PBEsol predicts that rhombohedral In3ScO6 in No. 148 (remark: doubtful: it includes the strain energy of another functional's geometry) has an energy relative to the R3 order of -7.038 meV/atom.